Calculated properties

| Formula | Space group | Method | Remark | Magnetic moment per atom [μ_B/atom] |
|---|---|---|---|---|
| Ba2ZnNiO5 | Pmc21 | r²SCAN+U | - | 0.00 |
| Zn26AuO27 | I4/mmm | r²SCANh | the magnetic order is undecided | 0.02 |
| Si₃₉C₄₁ | C2 | r2SCAN | - | 0.00 |
| HgWO₄ | C2/c | r²SCAN+rVV10 | - | 0.00 |